We ran r2SCAN molecular dynamics on one impact of a neutral 6.8 eV Xe atom on clean (111) surface of platinum (incident axis tilted 30° from the surface normal, two top-layer Pt atoms 1.76 and 1.02 Å off axis, slab T = 0 K) (remark: one trajectory, not a mean) and found that its final KE of the retained atoms (t = 420 fs) is 1.28 eV, its ΔE_pot at end of run (420 fs) is 1.53 eV and its final energy loss to the surrounding solid through damping after 420 fs is 1.19 eV.
When cyclo[CH(O)CH2CH2CHCHCH2CH2CH]* → cod* + O* on Ru(0001) (cod: 1,5-cyclooctadiene) is calculated with rev-vdW-DF2 (remark: this method missed its lab check), the E_a from the adsorbed reactant is 0.70 eV.
When vacancy-mediated migration of W in copper dialuminide (I4/mcm) (Al-site substitutional–vacancy pair, vacancy also on the Al site) is calculated with DFT (r2SCAN), the QTAIM (Bader) net atomic charge of W at the saddle point is -1.11 e, the m_W at the TS is 0.0 Bohr magnetons, the transition-state relaxation volume is -8.0 Å³, the closest W-Cu contact in the saddle-point configuration is 2.50 Å and the closest W-Al contact in the saddle-point configuration is 2.73 Å.
When Zn at the Ga position in zincblende gallium antimonide (F-43m) (q = -1, defect density 1×10²⁰ cm⁻³, RTA at 300 K, without phonon-carrier scattering) is calculated with PBEsol (partly with r2SCAN force constants) + T-matrix and Boltzmann transport (remark: the same calculation in r2SCAN missed its lab check on dopants that give free carriers; the defect's scattering is probably a little low; the host's gap nearly or wholly closes in this functional), the frequency up to which the spectral thermal conductivity integrates to 50% of κ_lat is 1.1 THz and the MFP at the 50% point of the phonon thermal conductivity accumulation function is 430 nm.
We ran HSE06 on r2SCAN geometries on an O atom (of a hydroxyl; neighbours Ga at 1.89 Å (which has 4 O), In at 2.25 Å (6 O); H at 0.987 Å; 0.99 Å from the defect) at interstitial H (charge -1; as a hydroxyl; nearest metals Ga at 2.5 Å, Ga at 2.7 Å, In at 2.8 Å, Ga at 3.2 Å and Zn at 3.2 Å) in InGaZnO4 in the amorphous phase (remark: such values missed their lab check; a learned potential made the glass; it may ionize in a larger cell; metals trap two of the electrons, and in HSE06 such forms are almost never as stable as charge +1; includes a lasting rearrangement of the glass) and found that its C_Q (e²qQ/h) of ¹⁷O is 5.62 MHz and its quadrupolar asymmetry parameter η_Q is 0.78.
When the etch step *ReCl + *Cl → ReCl2(g) (the Re is an adatom, and takes Cl from the terrace) on Re(0001) + 3.8 Cl nm⁻² (terrace) (simulation cell with a 1.05 nm² cross-section parallel to the surface) is calculated with RPBE//r2SCAN+rVV10 (remark: not checked against measurements), the energy of reaction to the adsorbed products, desorption energy not included is 0.12 eV and the reaction energy, final state the adsorbed product in its most stable form found is 0.03 eV.
We ran ωB97M-V/SMD//B3LYP-D4 on the first transition state in the aqueous cleavage of the Si-Si bond of SiF3-Si(SiH3)3 (a cluster model of silicon) by water (3 further explicit waters, in pure water, associative path; at this point: Si-O forms and H transfer) and found that its Si-Si Wiberg bond order (bond to the leaving group) is 0.88, its IAO-derived charge of the silicon center is 1.71 e, its q_IAO(leaving Si) is -0.28 e and its Wiberg index of the developing Si···O bond is 0.25.
When the surface reaction TaBr5* + AlI3* ⟶ AlBrI3* + TaBr4* on the Al-terminated Al3Ta(110) slab is calculated with harmonic transition-state theory on rev-vdW-DF2 (remark: this method missed its lab check on barriers; further bonds break past the saddle), the log10 of the forward rate constant in s⁻¹ at 200 °C, per site at unit coverages is 5.3, the log10 of the forward rate constant in s⁻¹ at 300 °C, per site at unit coverages is 6.5 and the log10 of the forward rate constant in s⁻¹ at 400 °C, per site at unit coverages is 7.4.
We ran r2SCAN+rVV10 on Mg on Sn's site in free-standing monolayer 1T-SnSe2 (remark: a further charge may be stable) and found that its most stable charge state for E_F at midgap is 0.00 e.
When O-deficient orthorhombic Pca2_1 Hf0.75Zr0.25O2 with uncompensated vacancies on 1.56% of the O sites (zero stress, one Hf24Zr8O63 special quasirandom structure (SQS)) is calculated with DFT (PBEsol) (remark: not checked against measurements), the mean static dielectric constant at fixed strain is 23.3, the mean electronic dielectric constant is 5.45, the low-frequency dielectric constant along [100], the long axis, at constant strain is 20.7, the constant-strain static dielectric constant, b-axis component is 25.6 and the static relative permittivity ε_r along the polar c-axis at constant strain is 23.5.
When an O atom (bonded to 4 In; 2.99 Å from the defect) at an O vacancy (charge 0; the missing O was bonded to 3 In and 1 Zn; nearest metals In at 1.8 Å, Zn at 2.4 Å, In at 2.6 Å, In at 2.7 Å and In at 3.0 Å) in amorphous indium-zinc oxide (5:1 In:Zn) is calculated with DFT (r2SCAN) (remark: not checked against measurements; a learned potential made the glass; it may ionize in a larger cell; with the core hole its sign may differ), the initial-state ΔBE(O 1s) vs. the O mean in the defect-free film is 0.52 eV and the O 1s binding energy shift without final-state effects, relative to the same atom in the absence of the defect is -0.10 eV.
We ran r2SCAN+rVV10//rev-vdW-DF2 on an adlayer of CN on Si-terminated NbSi2(10-12) (1.53 nm² cell) (remark: not checked against measurements; the surface itself rearranges; may be far too high, as forms that rebuild the surface were set aside) and found that its coverage-dependent average formation energy per adsorbate, θ = 12.4 nm⁻², relative to CH4, NH3 and H2 in the gas phase is 2.74 eV.
When fluorine interstitial defect in amorphous In-Ga-Zn oxide of metal composition In:Ga:Zn = 5:1:3 (site-averaged, E_F at the CBM, relative to ½F2) is calculated with hybrid DFT (HSE06) (remark: a learned potential made the glass; not checked against measurements), the formation energy of the defect in the -1 charge state is -2.81 eV.
When V_O near an interface of HfO2/SiO2/Si(001) (0.3 Å into the Si from interface 1, the upper (001) face of Si against SiO2, total charge 0, reaction: among the atoms of Si-Si + HCl, a step that breaks Si-Si, Hf-Cl and O-H and forms Si-H, Si-Cl and Si-H) is calculated with r2SCAN+rVV10 (remark: one path at one site in one model; a more direct path may be much lower; an end point may not be fully relaxed; more than one step, with one saddle converged; not checked against measurements), the ΔE_TS vs. neutral site + HCl(g) is 0.51 eV.
When Ta(NH2)Cl4* dissociation to Ta(NH2)Cl3* + Cl* over ε-TaN(10-11) with N termination is calculated with rev-vdW-DF2, the TS Ta···Cl distance (bond cleavage) is 3.08 Å, the magnitude of the imaginary vibrational wavenumber at the saddle point, slab kept rigid is 75 cm-1, the q_ads(TS), net Bader charge is -0.96 e and the E_ZPE(TS) − E_ZPE(IS) is -0.01 eV.
When the reaction [C8H17O3P]H* + HfCp(NMe2)3 → [C8H17O3P]Hf(C5H5)(NMe2)2* + HNMe2 (HfCp(NMe2)3 = (cyclopentadienyl)tris(dimethylamido)hafnium) at a full inhibitor layer of octylphosphonic acid (bound by OctPO3H2 → PC8H18O3* + ½ H2; 5.4 per nm²), less one molecule per cell, on clean tungsten (110) surface (10 Pa gas pressure, 1.48 nm² cell) is calculated with transition-state theory on rev-vdW-DF2//r2SCAN+rVV10 (remark: not checked against measurements; from a constrained structure, not a true saddle; the reference layer relaxed to a lower form; with estimated vibrations), the Arrhenius activation energy of the reaction from the adsorbed state at 250 °C is 7.60 eV, the log10 k_fwd (k_fwd in s⁻¹, adsorbed reactant) at 250 °C is -65.0 and the log10 of the reaction probability per surface collision at 250 °C is -79.3.
We ran HISS on one added water molecule (whole or as two hydroxyls) in amorphous In-Zn oxide (In:Zn = 1:3) (at a site beside a void where it rests at charge 0 as two hydroxyls, with O bonded to Zn at 1.95 Å, Zn at 2.09 Å, Zn at 2.13 Å, and O bonded to Zn at 2.01 Å, In at 2.19 Å, Zn at 2.46 Å) (remark: a learned potential made the glass; not checked against measurements, and a related check on crystals missed; one site in one model; includes a lasting rearrangement of the glass) and found that its E(2 OH) − E(intact molecule) is -0.76 eV.
When Ti on the Si site at the (110) twin boundary in MnP-type NiSi (boundary loaded with 1.47 solute atoms per nm²) is calculated with DFT (r2SCAN), the nearest-neighbour Ti–Ni spacing (minimum) is 2.42 Å, the nearest-neighbour Ti–Si spacing (minimum) is 2.49 Å, the Ti solute Bader net charge is 1.42 e and the GB expansion along the plane normal, referenced to the clean GB is 0.03 Å.
When one He atom on free-standing monolayer h-BN with a six-atom hole (one ring) whose 6 rim atoms each carry one H is calculated with HSE06-D3(BJ) on r2SCAN+rVV10 geometries (remark: r2SCAN+rVV10 missed its lab check on the few such cases measured), the physisorption energy (negative if bound) is -0.011 eV.
When the decomposition of chemisorbed or physisorbed C2H4 to surface-bound CH2CH and H on N/Ti-terminated TiN(100) is calculated with rev-vdW-DF2 (remark: this method missed its lab check), the E_a from the adsorbed reactant is 1.40 eV and the transition-state energy relative to the gas-phase reactant is 0.96 eV.
When an In atom (bonded to 6 O at 2.05 to 2.64 Å) in amorphous In-Ga-Zn oxide (In:Ga:Zn = 4:1:1) (defect-free, quenched sample 4) is calculated with LAK on r2SCAN geometries (remark: such values missed their lab check, which had only other elements; a learned potential made the glass), the indium-115 quadrupolar coupling C_Q is 234 MHz.
We ran r2SCAN+rVV10 on HfO2, polar orthorhombic phase (Pca21) ((011)-oriented film under -1% epitaxial (biaxial) strain, coherent switching by the shift-across (SA) path through Pbcm) (remark: this method missed its lab check; real films switch at far lower fields) and found that its ideal coercive field from the steepest point of the switching energy profile, forward is 17.9 MV/cm and its intrinsic coercive field from max. dE/dP along the path, backward switching is 18.0 MV/cm.
We ran hybrid DFT (HSE06) on interstitial N in monoclinic gallium(III) oxide (global-minimum configuration found for each charge state) (remark: not checked against measurements) and found that its (1−/0) CTL above the VBM is 2.74 eV, its pressure coefficient of the (0/-1) transition level relative to the valence band maximum is -11 meV/GPa and its rate of change with pressure of E_C − E_T for the (0/-1) level is 57 meV/GPa.
We ran hybrid DFT (HSE06) on Ga on N's site in wurtzite GaN (P63mc) (net spin 0 μB at charge +4 and 1 μB at charge +3) (remark: one charge is never the lowest (negative U); such barriers missed their lab check, and real ones can be far lower) and found that its activation barrier for capture of an electron at charge +4, Marcus model is 0.76 eV, its classical barrier to hole trapping by the defect in charge state +3, from configuration-coordinate curves is 0.05 eV and its Marcus hole-capture barrier, q = +3 is 0.03 eV.
When vacancy-mediated migration of Mg in ruthenium aluminide (Pm-3m) (Ru-site substitutional–vacancy pair, vacancy also on the Ru site) is calculated with PBEsol on r2SCAN geometries (remark: not checked against measurements; an upper bound; activation energies built on it missed their lab check), the 3D migration barrier is 2.40 eV and the peak energy of the highest impurity–vacancy exchange step, measured from the most strongly bound impurity–vacancy pair is 1.61 eV.
We ran RPBE on r2SCAN+rVV10 geometries on single Re adatom on a free-standing pristine 1H-WS2 monolayer (remark: not checked against measurements; a trap on the path costs more to leave; assumes that the spin changes freely) and found that its E_b for penetration through the sheet, from the landing site is 2.61 eV.
We ran CCSD(T)//ωB97X-D3(BJ) on gaseous SeMeBr (name: bromo(methyl)selenium) (remark: not checked against measurements) and found that its first vertical ionization energy is 8.74 eV, its IP_ad is 8.69 eV, its EA (vertical) is 0.29 eV, its adiabatic electron affinity E_ea is 1.55 eV and its vertical detachment energy (VDE) of the anion is 2.61 eV.
We ran binary-encounter-Bethe (BEB) theory on Hartree-Fock orbitals with an ωB97M-V threshold on gaseous Zr(NEt2)2 (name: bis(diethylamido)zirconium) (remark: not checked against measurements; its ionization threshold is unsure; Hartree-Fock's electronic state may differ from DFT's; a ground state's spin is unsure; spin-contaminated) and found that its total ionization cross section at an incident electron energy of 50 eV is 29.6 Å², its total ionization cross section at an incident electron energy of 70 eV is 31.2 Å², its total ionization cross section at an incident electron energy of 100 eV is 30.2 Å², its total ionization cross section at an incident electron energy of 200 eV is 23.8 Å², its total ionization cross section at an incident electron energy of 500 eV is 13.9 Å² and its total ionization cross section at an incident electron energy of 1000 eV is 8.41 Å².
We ran transition-state theory on HSE06-D3(BJ)//r2SCAN+rVV10 on the reaction Si-H* + Hf(MeCp)2Me2 → Si-Hf(MeCp)2Me* + CH4 (Hf(MeCp)2Me2 = dimethylbis(methylcyclopentadienyl)hafnium) on Si(100) (2×1) reconstructed surface with every dimer atom capped by one H (10 Pa gas pressure, 1.18 nm² cell) (remark: r2SCAN+rVV10 missed its lab check on sticking probabilities; crowded by its periodic images) and found that its log10 of the site-normalised net rate (s⁻¹) at 150 °C, parallel reactions not considered is -5.5, its log10 of the site-normalised net rate (s⁻¹) at 250 °C, parallel reactions not considered is -4.8, its log10 of the site-normalised net rate (s⁻¹) at 350 °C, parallel reactions not considered is -4.3 and its log10 of the site-normalised net rate (s⁻¹) at 450 °C, parallel reactions not considered is -4.0.
We ran HSE06-D3(BJ)//r2SCAN+rVV10 on the reaction Si* + F* + CH3SH(g) → Si(SCH3)* + HF(g) at a top Si atom (originally bonded to 3 O and 1 F) on α-cristobalite SiO2(101), θ(F) = 4.9 nm⁻² (simulation cell with a 1.63 nm² cross-section parallel to the surface) (remark: not checked against measurements) and found that its reaction energy of the ligand uptake step is 0.67 eV.
When the gas-phase oxidative addition MoCp2 + SiH2Cl2 → Mo(SiH2Cl)Cp2Cl is calculated with ωB97X-D3(BJ), the ΔS‡ for the triplet channel referenced to the isolated reactants (T = 298 K, p = 1 bar) is -184.4 J/(mol K) and the ΔZPVE from separated reactants to the transition state on the triplet PES is 9.0 kJ mol⁻¹.
We ran rev-vdW-DF2 on CH2CH(CH2)O* dissociation to CH2CH(CH)O* + H* at the (111) surface of iridium (remark: this method missed its lab check) and found that its E_a from the adsorbed reactant is 0.83 eV.